rev-vdW-DF2 gives Mg4BC (P3m1) (remark: doubtful: it includes the strain energy of another functional's geometry) a ΔEf of 0.06 eV atom⁻¹.

MACE-MPA-0 (machine-learned potential) predicts that a neutral Y-on-Sr antisite in SrLaY2Co (P4/mmm) (30-atom cell, from the pure elements) has an E_f of 0.07 eV.

HSE06 gives BaCuCrAs2 (I-4m2) a density of states within about 0.2 eV of the Fermi energy of 0.283 states/eV per atom, a near-EF spin polarization of 99.99 % and a max. atomic spin moment ms of 3.363 μB.

r2SCAN predicts that Zr substituting for Ti in TiRhCuSn (F-43m) (1 in 8) has an a-axis lattice constant of 6.286 Å, a ⟨dNN⟩ (dopant site, 8-fold coordination) of 2.797 Å and a per-atom volume change ΔV/V0 of 1.207 %.

r²SCANh predicts that Ni at the Al position in monoclinic AlNbO4 (1 in 6) (remark: doubtful) has a computed largest energy gap near the Fermi level of 2.127 eV.

r2SCAN predicts that hexagonal CdSe has a C44 of 12.84 GPa, a Poisson's ratio (Hill) of 0.370, a speed of sound (longitudinal, polycrystalline) of 3.612 km s⁻¹, a speed of sound (shear waves, polycrystal) of 1.643 km s⁻¹ and a Debye temperature (elastic) of 179.6 K. Experiment gives CdSe (P63mc) a C44 of 13.4 GPa (hexagonal, single crystal, 298 K), a Poisson's ratio of 0.37, a longitudinal speed of sound of 3.86 km/s (single crystal, 300 K, piezoelectrically active mode), a transverse speed of sound of 1540 m/s (hexagonal, class 6mm, piezoelectrically stiffened shear mode v4D) and a Debye temperature of 181.7 K (at 0 K).

r2SCAN predicts that a neutral In-on-Co antisite in Zr3Co2In3 (P31m) (24-atom cell) has a density of states within about 0.4 eV of the Fermi energy of 0.514 states/eV per atom.

PBEsol predicts that PbFe2HfO6 (Amm2) (remark: not the ground state) has a max. atomic spin moment ms of 3.650 μB.

PBEsol+DMFT predicts that Ti2ZrMoSe7Te (Pm) has a maximum PM-phase persistent d-shell moment of 0.781 μB, a largest instantaneous d-shell moment m_inst of 1.984 μB and a mass enhancement factor of 1.448.

r²SCAN+D3(BJ)-ATM gives Y6PdBi2(10-10) surface (P-62m) (7.2 Å film) a workfunction of 3.12 eV.

BLYP predicts that Ba2Cu4Zn5(001) surface (C2/m) (6.2 Å film) (remark: doubtful) has a density of states within about 0.2 eV of the Fermi energy of 0.630 states/eV per atom.

r²SCAN+D3(BJ) predicts that Y at the Sr position in SrV2O6 (C2/m) (1 in 6) (remark: doubtful: it includes the strain energy of another functional's geometry) has a substitution energy of -1.30 eV.

HSE06 predicts that BaSrZn2 (P4/mmm) has a density of states within about 0.4 eV of the Fermi energy of 0.662 states/eV per atom.

LDA predicts that the (10-11) surface of Ti2SnO6 (P-31m) (12.4 Å film) (remark: doubtful: it includes the strain energy of another functional's geometry) has a surface energy γ of 1.10 J/m^2.

r²SCAN+D3(BJ) gives Cl at the Se position (site 4 of 4) in VMo2NbSe8 (P-6m2) (1 in 24) (remark: doubtful) a substitution energy of -1.12 eV.

r2SCAN gives BaRh2Zn2 (I4/mmm) a density of states within about 0.4 eV of the Fermi energy of 0.465 states/eV per atom.